Computed values

## monoclinic TiS₃ (001)/cuprite Cu₂O (110) stack
r2SCAN+rVV10 results
work of separation: 0.748 J/m²
shortest distance across: 2.14 Å
interface dipole: 0.459 eV